DFT results

Compound & Space group & Functional & Bulk elastic modulus [GPa] \\
\hline
cubic NbTa$_{2}$Mo & F$\bar{4}$3m & PBEsol & 217 \\
monoclinic K$_{2}$CaCd$_{2}$Te$_{4}$ & C2/m & PBEsol & 20 \\
monoclinic TiSiN$_{2}$O & Cc & PBEsol & 107 \\
rhombohedral RbKO & R$\bar{3}$m & PBEsol & 28 \\